Computed values

compound & case & method & remark & result \\
\hline
SiHCl3 adsorption on Si(100)-2×1 with a single F on each atom of every dimer & coverage 0.85 per nm², intact & r2SCAN+rVV10 & not checked against measurements; at best metastable, as a reacted form is lower in r2SCAN+rVV10 & ΔE_ads (negative means binding) -0.33 eV \\
a-HfO2 with an OH site density of 6.7 sites/nm² & reaction O-H* + Hf(OtBu)4 → O-Hf(OtBu)3* + tBuOH (Hf(OtBu)4 = tetrakis(tert-butoxo)hafnium) at a full inhibitor layer of butanethiol (bound by BuSH + OH* → C4H9S* + H2O; 3.3 per nm²), 1.19 nm² cell & HSE06-D3(BJ)//r2SCAN+rVV10 & not checked against measurements; a surface atom is drawn up, over an unknown barrier; one patch of a glass that a learned potential made & ΔE_rxn (separated reactants → adsorbed products) 0.15 eV; ΔE_rxn (separated reactants → separated products) 0.40 eV \\
Ru in place of one Rh atom in the top plane of the stepped Rh(211) surface & - & r2SCAN+rVV10 on rescaled rev-vdW-DF2 geometries & the same calculation in rev-vdW-DF2 missed its lab check on pure metals; the slab may have a lower magnetic state & substitution energy of Ru for Rh relative to bulk Ru and bulk Rh 0.54 eV; segregation energy relative to the equivalent site 4.5 Å below the surface (negative if this site is favored) 0.48 eV \\
CH2C(C)CH2 adsorbate on Al3Ta(110), Al-terminated & - & RPBE//rev-vdW-DF2 & the same calculation in rev-vdW-DF2 missed its lab check & ΔE_f [CH4(g)/H2(g) reference] 5.75 eV \\
amorphous SiO2 with 4.1 OH per nm² & dimethylbis(methylcyclopentadienyl)hafnium adsorbed on a full inhibitor layer of bis(dimethylamino)dimethylsilane (bound by SiMe2(NMe2)2 + H* → SiC4H12N* + C2H7N; 2.1 per nm²), less one molecule per cell,, 1.45 nm² cell & transition-state theory on r2SCAN+rVV10 & not checked against measurements; one patch of a glass that a learned potential made; the reference layer relaxed to a lower form; the slab has a lower form; with estimated vibrations & Arrhenius parameter E_a of molecular desorption at 250 °C 0.76 eV; log10 of the frequency factor for molecular desorption in s⁻¹ at 250 °C 18.4; log10(k_des/s⁻¹) for molecular desorption at 150 °C 9.3; log10(k_des/s⁻¹) for molecular desorption at 250 °C 11.0; log10(k_des/s⁻¹) for molecular desorption at 350 °C 12.2 \\
InGaZnO4 quenched into the amorphous state at 3 K ps⁻¹ & nearest metal to an H on metal at interstitial H (charge -1) & LAK ΔSCF on r2SCAN geometries & not checked against measurements; a learned potential made the glass; without the cell's charged background, about 0.2 eV higher per unit of positive charge; most sites include a lasting rearrangement of the glass; most sites probably have a lower form & average Zn 2p BE shift for the 10 sites with 3 O and 1 H nearest neighbors (vs. the Zn mean in the defect-free film) -0.05 eV; average Zn 2p BE shift for the 5 sites with 4 O and 1 H nearest neighbors (vs. the Zn mean in the defect-free film) -0.12 eV \\
aqueous cleavage of the Si-Si bond of Si(OSiH3)3-SiH3 (a cluster model of silicon under its native oxide) by HF & 3 further explicit waters, etchant at 1 mol/L, associative path & PBE0-D3(BJ)/SMD//B3LYP-D4 & this method missed its lab check & Gibbs energy of activation at 25 °C taken as the largest increase from the reactants or any preceding minimum 104.9 kJ/mol; per-bond log10 TST rate (rate in s⁻¹) for 1 M etchant at T = 25 °C -5.6 \\
reaction IrHCl(g) → IrH(g) + Cl(g) & - & ωB97M-V//ωB97X-D3(BJ) & not checked against measurements & bond dissociation energy (BDE) at 0 K 3.41 eV \\
bare (100) face of TiN vs. amorphous SiO2 with 4.1 OH per nm² & initial uptake of Mo(C6H6)2 after the inhibitor bis(dimethylamino)dimethylsilane (100 Pa; a full layer wherever it stays), precursor at 10 Pa & transition-state theory on optB88-vdW//r2SCAN+rVV10 (no better than guessing on published processes) & r2SCAN+rVV10 missed its lab check on sticking probabilities; first steps on ideal surfaces, not a film's selectivity; one patch of a glass that a learned potential made; the limits are for a further step that takes 1 s or no time; the slab has a lower form; this approach missed its lab check on selectivity; uptake on SiO2 is rough; uptake on TiN(100) is rough & lower end of the estimated range of log10 of the TiN(100) versus SiO2 uptake-rate ratio at 150 °C 3.2; log10 of the TiN(100)/SiO2 uptake rate ratio, upper limit, at 150 °C 4.9 \\
CH3CNCH adsorbed on Ni-terminated δ-Ni2Si(100) (axes b < a < c) & - & rev-vdW-DF2 & - & smallest bond length between C of the adsorbate and Ni of the surface 1.87 Å; largest C-H bond length inside the adsorbate 1.11 Å; internal C-N bond length of the adsorbate 1.29 Å; C–C bond length in the adsorbate 1.51 Å \\
(O2)_i in a-InZnO (In:Zn = 1:3) & at a site beside a void where it rests at charge 0 as a triplet O2 molecule, with O bonded to no metal, and O bonded to Zn at 2.47 Å, Fermi level at the conduction band minimum, against O2 gas & HSE06 & a learned potential made the glass; not checked against measurements, and a related check on crystals missed; without dispersion; one site in one model & formation energy in charge state 0 1.26 eV; formation energy in charge state -1 0.76 eV \\
parallel bilayer of PtSe2 sliding from AbC AbC to AbC BcA stacking & sites lettered from the bottom, anions in capitals & LDA & not checked against measurements & a (fixed at the monolayer value) 3.679 Å \\